Calculated properties

According to r²SCAN + a Boltzmann size-effect model, Lu2Ni2Al (Immm) ((100) top surface, current in that plane and perpendicular to [010], single crystal with fully diffuse surfaces) (remark: not checked against measurements; its bulk resistivity comes from a calculation that missed its lab check) has a 295 K resistivity of a 5 nm-thick film of 33.0 micro-ohm cm, a 295 K resistivity of a 10 nm-thick film of 27.9 micro-ohm cm and a 295 K resistivity of a 20 nm-thick film of 25.0 micro-ohm cm.

At the hybrid DFT (HSE06) level, the In–Ni complex (In_Si–Ni_i) in c-elemental silicon (lowest-energy configuration for each charge state) shows a minimum principal component of the elastic dipole tensor, charge state -1, Fermi level at the valence band maximum (positive for expansion) of 8.7 eV, a middle principal elastic dipole moment at charge -1, Fermi level at VBM (sign convention: positive expands the crystal) of 8.7 eV and a highest principal component of the elastic dipole tensor, P_max (charge state -1, Fermi level at the valence band maximum, positive for expansion of the host) of 9.9 eV.

According to r²SCAN ΔSCF on r²SCAN+rVV10 geometries, a surface O atom (bonded to Hf, and to Zr of the adsorbate; level with the adsorbate-free surface's top heavy atom) beside the adsorbed product of the step O-H* + ZrCp(NMe2)3 → O-Zr(C5H5)(NMe2)2* + HNMe2 on amorphous HfO2 surface at a coverage of 6.7 OH per nm² (surface coverage 0.84 nm⁻²) (remark: its lab check passed, but had no case like this; one small patch, and a learned potential made the glass; the product may have lower forms) has an O 1s core-level binding energy (CLBE, from the surface's pre-adsorption vacuum level, aligned to one measured peak) of 534.33 eV, an O 1s binding energy shift relative to the substrate peak of -0.02 eV, an initial-state O 1s chemical shift referenced to the substrate signal of -0.06 eV and an O 1s final-state shift vs. the substrate line of 0.04 eV.

At the r²SCAN + T-matrix and Boltzmann transport level, a Pd-for-Ga substitution (Pd_Ga) in β-gallia (octahedral Ga site, +1 charge state, free-carrier scattering neglected, directionally averaged) (remark: this method missed its lab check on dopants that give free carriers; the defect's scattering is probably a little low) shows a defect concentration for a 10% reduction in lattice thermal conductivity at 300 K of 2.1e+20 cm^-3.

At the DLPNO-CCSD(T)/CBS//B3LYP-D4 plus ωB97M-V/SMD solvation level, the aqueous cleavage of the Si-N bond of SiF3-NHSiH3 (a cluster model of silicon nitride) by F⁻ (4 further explicit waters, etchant at 1 mol/L, an alternative to the lowest path found, associative path) (remark: this method missed its lab check; ωB97M-V's Si-N barriers are far below those from measured etch rates) shows a ΔG‡ at 25 °C (maximum rise in G from the reactants or any prior minimum) of 56.1 kJ/mol.

At the PBEsol ΔSCF on r²SCAN+rVV10 geometries level, an O atom (in C12H10Co2O6; bonded to C; one of 4 alike) of reacted dicobalt hexacarbonyl tert-butylacetylene (rearranged) on bare Al(111) (coverage 0.91 per nm²) (remark: its lab check passed, but had no case like this; other products may be lower) shows an O 1s BE (vs. E_F, one-point calibration to experiment) of 532.93 eV.

At the PBEsol in Quantum ESPRESSO on r²SCAN+rVV10 geometries level, a shorted capacitor of wurtzite GaN (0001) between Rh(111) electrodes (8 cation planes thick, fcc Rh strained to fit the film, abrupt single-domain model) (remark: not checked against measurements) shows an out-of-plane electric field E_z inside the film (negative if antiparallel to P) of 0.9 MV/cm.

At the DFT (r2SCAN) level, a Ga atom (bonded to 4 O; 2.98 Å from the defect) at an O vacancy with one H 2.1 Å away (charge -1; as H on metal; the missing O was bonded to 2 In, 1 Ga and 1 Zn; the metals nearest to the vacant site are In at 1.3 Å, In at 2.1 Å, Ga at 2.3 Å, Zn at 2.7 Å and Ga at 3.4 Å) in amorphous InGaZnO4 (cooled at 3 K/ps) (remark: not checked against measurements; a learned potential made the glass; metals trap two of the electrons, and in HSE06 such forms are almost never as stable as charge +1; without the cell's charged background, about 0.2 eV higher per unit of positive charge; with the core hole its sign may differ) shows an initial-state Ga 1s core-level binding energy shift relative to the Ga average in the defect-free film of -0.11 eV and a ΔE_B(Ga 1s, initial state) with respect to the same site in the defect-free cell of -0.20 eV.